Compound	Symmetry	System	Method	Result
CoFeS₂	Aem2	at a temperature of 300 K	r²SCAN+rVV10	lattice thermal conductivity (a) 12 W/(m K); lattice thermal conductivity (b) 12 W/(m K); lattice thermal conductivity (c) 2.5 W/(m K)
CaPdTeO₆	P3̄1c	at a temperature of 300 K	DFT (r2SCAN)	lattice thermal conductivity 13 W/(m K); isotopically pure lattice thermal conductivity 13 W/(m K); lattice thermal conductivity in 100 nm grains 8.4 W/(m K); lattice thermal diffusivity 5.6 mm²/s; isochoric heat capacity 2.34 MJ/(m³ K); heat capacity weighted anharmonic linewidth percent of frequency 0.68
4H-lead iodide	-	at a temperature of 300 K	r²SCAN+rVV10	lattice thermal conductivity 0.70 W/(m K); isotopically pure lattice thermal conductivity 0.70 W/(m K); lattice thermal conductivity in 100 nm grains 0.57 W/(m K); lattice thermal diffusivity 0.72 mm²/s; isochoric heat capacity 0.97 MJ/(m³ K); heat capacity weighted anharmonic linewidth percent of frequency 4.7
MnAs₂O₆	P3̄1m	at a temperature of 300 K	r²SCAN+U	lattice thermal conductivity (a) 18 W/(m K); lattice thermal conductivity (b) 18 W/(m K); lattice thermal conductivity (c) 6.7 W/(m K)
TbWB₄	Pbam	at a temperature of 600 K	DFT (r2SCAN)	lattice thermal conductivity 15 W/(m K); isotopically pure lattice thermal conductivity 16 W/(m K); lattice thermal conductivity in 100 nm grains 8.3 W/(m K); lattice thermal diffusivity 4.5 mm²/s; isochoric heat capacity 3.44 MJ/(m³ K); heat capacity weighted anharmonic linewidth percent of frequency 0.95
wolframite-type scandium niobate	P2/c	at a temperature of 300 K	DFT (r2SCAN)	lattice thermal conductivity 8.3 W/(m K); isotopically pure lattice thermal conductivity 8.3 W/(m K); lattice thermal conductivity in 100 nm grains 6.0 W/(m K); lattice thermal diffusivity 3.1 mm²/s; isochoric heat capacity 2.67 MJ/(m³ K); heat capacity weighted anharmonic linewidth percent of frequency 1.9
Cu2Al2Te3Se	C2	at 300 K	r²SCAN+rVV10	lattice thermal conductivity (a) 8.7 W/(m K); lattice thermal conductivity (b) 8.0 W/(m K); lattice thermal conductivity (c) 8.5 W/(m K)
SnV₃O₈	P1	at a temperature of 300 K	r²SCAN+U	lattice thermal conductivity 10 W/(m K); isotopically pure lattice thermal conductivity 10 W/(m K); lattice thermal conductivity in 100 nm grains 6.2 W/(m K); lattice thermal diffusivity 3.5 mm²/s; isochoric heat capacity 2.93 MJ/(m³ K); heat capacity weighted anharmonic linewidth percent of frequency 1.3